{"formula": "reaction GeCl3(NiPr2)(g) + e⁻ → GeCl3⁻(g) + NiPr2(g)", "xc": "ωB97M-V//ωB97X-D3(BJ)", "remark": "not checked against measurements", "minimum energy thermochemically required for the reaction at 0 K [eV]": -0.84}
{"formula": "Sc-substituted rutile TiO2 (8-f.u. supercell, 2 Sc_Ti, 1 oxygen vacancy)", "case": "lowest arrangement found, (001) film at +2% biaxial strain, space group Imm2, the ideal rutile cell's axes a ≤ b, single domain at 0 K and fixed strain", "xc": "LDA", "remark": "the same calculation in r2SCAN+rVV10 missed its lab check; undoped rutile TiO2 comes out much too soft", "out-of-plane differential permittivity averaged over fields from −1 to +1 MV/cm": 37.7, "through-thickness polarization induced by a 1 MV/cm field [μC/cm2]": 3.25, "capacitive energy density at 1 MV/cm (E ⊥ film plane) [J/cm³]": 1.63}
{"formula": "in-plane V_S–V_S complex in freestanding single-layer 2H-WS2", "xc": "dielectric-dependent range-separated hybrid r²SCAN", "equilibrium charge state at midgap [e]": 0.00, "highest thermodynamically stable charge state [e]": 0.00, "most negative stable charge state [e]": -1}
{"formula": "cubic Rh", "sg": "Fm-3m, no. 225", "case": "under a constant hydrostatic pressure of 4 GPa, in tension along [100], other stresses relaxed, stress and strain counted from the hydrostatic state", "xc": "r2SCAN", "remark": "not checked against measurements; run without spin, though a magnetic state lies lower at the highest stress; approximate; only a few wavevectors were tested", "true stress at the onset of the first instability (soft phonon mode) [GPa]": 29.9, "tensile ε_eng at instability onset [%]": 11.1}
{"formula": "dissociation of Al(acac)Cl* into Al(acac)* and Cl* on Al/Sc-terminated Al3Sc(111)", "case": "acac: acetylacetonate", "xc": "RPBE//rev-vdW-DF2", "remark": "an earlier saddle may be higher", "Ea from the adsorbed reactant [eV]": 0.14}
{"formula": "elementary step CH3C(C)O* + * → CH3CO* + C* on Co(0001)", "xc": "rev-vdW-DF2", "remark": "not checked against measurements", "reaction energy with each species adsorbed separately [eV]": 0.34}
{"formula": "β-SiC", "case": "Pt_{i}", "xc": "r2SCAN", "shortest Pt–C bond length, q = +2 [Å]": 1.86, "shortest Pt–C bond length, q = +1 [Å]": 1.97, "shortest Pt–C bond length, q = 0 [Å]": 2.00}
{"formula": "Br⁺ fragment ion production via e⁻ + CFBr3 → CFBr2 + Br⁺ + 2e⁻ in the gas phase", "xc": "PBE0-D3(BJ)//ωB97X-D3(BJ)", "minimum energy thermochemically required for the reaction at 0 K [eV]": 14.18}
{"formula": "hexagonal GaN", "case": "Al_{Ga}–F_{i} complex, charge +1, atom: F with 1 N at 1.54 Å and 1 Al at 1.79 Å, part of the defect", "xc": "r²SCAN ΔSCF", "remark": "such values missed their lab check, which had only other elements", "F 1s core-level binding energy shift relative to substitutional F on the N site in charge state +2 [eV]": 0.06, "F 1s BE shift due to initial-state effects, relative to the F-on-N defect at q = +2 [eV]": 0.22, "core-hole screening contribution to the F 1s binding-energy shift with respect to substitutional F_N with charge +2 [eV]": -0.16}
{"formula": "gaseous trimethoxy(phenyl)silane (SiPh(OMe)3)", "case": "O atom (bonded to C and Si; one of 3 alike), isolated molecule", "xc": "RPBE ΔSCF on r²SCAN+rVV10 geometries", "O 1s photoelectron peak position on a vacuum-referenced binding-energy scale calibrated with one experimental line [eV]": 537.69, "shift in O 1s core ionisation energy relative to oxygen attached to 2 H in H2O gas [eV]": -2.21}
{"formula": "amorphous SiO2 surface at a coverage of 4.1 F atoms per nm²", "case": "O atom (in C3H6O; bonded to C, and to Si of the surface) of reacted acetone (inserted into a surface Si-O bond), coverage 0.69 per nm²", "xc": "HSE06 ΔSCF on r²SCAN+rVV10 geometries", "remark": "not checked against measurements; one small patch, and a learned potential made the glass; the surface is metastable, as it has a lower form; other products may be lower", "core-level O 1s binding-energy shift (relative to O bonded to C in gaseous acetone) [eV]": 0.45}
{"formula": "orthorhombic Y3Rh3Ga8", "sg": "Immm, no. 71", "case": "r2SCAN structure, axes a < b < c", "xc": "PBEsol", "Fermi velocity averaged over the Fermi surface [×10⁵ m/s]": 3.71}
{"formula": "β-Si3N4", "case": "V_{Si}–O_{i} complex, charge +3, spin 1/2, about C1 symmetry, nucleus: Si with 4 N at 1.71 to 1.77 Å, 2.68 Å from the atom with the most spin", "xc": "DD-PBE0 on HSE06 geometries", "remark": "the isotropic part lacks core polarization", "²⁹Si isotropic hyperfine coupling constant [MHz]": -35.3, "anisotropic part b of the silicon-29 hyperfine interaction (where A∥ = a + 2b) [MHz]": -3.89}
{"formula": "OH⁺ formation by elimination of neutral NbO from gas-phase NbO(OH)⁺", "xc": "ωB97M-V//ωB97X-D3(BJ)", "remark": "not checked against measurements", "0 K dissociation energy [eV]": 10.39}
{"formula": "Si(110) surface with its remaining dangling bonds terminated by H", "case": "reaction Ge2H6(g) → GeH3* + GeH3* (dissociative adsorption) at two bonded surface atoms (bare Ge and bare Ge), 1.25 nm² cell", "xc": "RPBE//r²SCAN+rVV10", "remark": "r2SCAN+rVV10 missed its lab check on barriers; other bonds change too; the product isn't quite the equation's", "activation energy for the back reaction [eV]": 0.60}
{"formula": "strontium-doped HfO2 in the polar Pca2_1 phase, Sr on 3.12% of cation sites with compensating V_O on 1.56% of O sites", "case": "stress-free, one quasi-random Hf31SrO63 cell", "xc": "HSE06", "remark": "not checked against measurements", "calculated bandgap energy (counting any defect levels) [eV]": 5.31}
{"formula": "hexagonal Zr5Pb3Sn", "sg": "P63/mcm, no. 193", "case": "r2SCAN structure", "xc": "r²SCAN + SOC", "Fermi velocity averaged over the Fermi surface [×10⁵ m/s]": 3.55}
{"formula": "the gas-phase dissociation CF3CF2CH3⁺ → CH3CF2CF2 + F⁺", "case": "parent molecule: 1,1,1,2,2-pentafluoropropane", "xc": "ωB97M-V//ωB97X-D3(BJ)", "remark": "not checked against measurements", "0 K dissociation energy [eV]": 11.45}
{"formula": "Al(N(CH3)2)Br2(ad) dissociation to AlBr2(ad) + N(CH3)2(ad) over Al3Ti(110) (Al termination)", "xc": "rev-vdW-DF2", "remark": "this method missed its lab check", "Ea from the adsorbed reactant [eV]": 0.89, "saddle-point energy with respect to the gaseous reactant [eV]": -1.68}
{"formula": "layered hexagonal (held flat) GaN with Sc on 50% of the cation sites", "case": "clamped to the wurtzite phase's (0001) plane at +3% biaxial strain, one quasi-random Ga24Sc24N48 cell", "xc": "r2SCAN", "remark": "not checked against measurements", "a [Å]": 3.485, "unit-cell edge c [Å]": 4.575}
{"formula": "bare TiN(100) vs. a-SiO2, σ(OH) = 4.1 nm⁻²", "case": "initial uptake of MoCl5 after the inhibitor bis(dimethylamino)dimethylsilane (100 Pa; a full layer wherever it stays), precursor at 10 Pa", "xc": "transition-state theory on r²SCAN+rVV10 (no better than guessing on published processes)", "remark": "this method missed its lab check on sticking probabilities; first steps on ideal surfaces, not a film's selectivity; one patch of a glass that a learned potential made; the slab has a lower form; this approach missed its lab check on selectivity", "log₁₀ of the uptake-rate ratio of TiN(100) to SiO2 at 250 °C": 6.8}
{"formula": "non-polar orthorhombic (Pbcn) HfO2 with In on 6.25% of the cation sites and Nb on 6.25% of the cation sites", "case": "stress-free, one quasi-random Hf28In2Nb2O64 cell", "xc": "r²SCAN+rVV10", "average Bader charge of In [e]": 2.04, "average Bader charge of Hf [e]": 2.74, "average Bader charge of Nb [e]": 2.90, "average Bader charge of O [e]": -1.35}
{"formula": "amorphous MoO3 slab with a surface OH density of 4.1 per nm², modeling the native oxide on molybdenum", "case": "reaction H2 → H* + H*, 1.46 nm² cell", "xc": "ωB97M-V//r²SCAN+rVV10", "remark": "not checked against measurements; one patch of a glass that a learned potential made", "reaction energy to the adsorbed products relative to the separated reactants (annealed surface) [eV]": 0.88}
{"formula": "reaction Ni(iPr-dad)2(g) + SiH3CH3(g) → NiSi(s) + 11/3 CH3CCH(g) + 2 CH3CN(g) + 2 HCN(g) + 23/3 H2(g)", "case": "iPr-dad: 1,4-diisopropyl-1,4-diazabutadiene", "xc": "optB88-vdW//rev-vdW-DF2", "remark": "this method missed its lab check, putting depositions too far uphill", "electronic contribution to the reaction energy [eV]": 13.60, "reaction free energy at 200 °C with each gas at 1 bar [eV]": 2.01, "reaction free energy at 300 °C with each gas at 1 bar [eV]": 0.01, "reaction free energy at 400 °C with each gas at 1 bar [eV]": -2.00}